Simulation summary

When the (100) surface plane of ordered W$_{0.5}$Mo$_{0.5}$GeSi (space group #12) (t$_{film}$ = 4.0 Å) is calculated with GGA-PBEsol, the density of states within about 0.2 eV of the Fermi level is 1.024 states/eV per atom.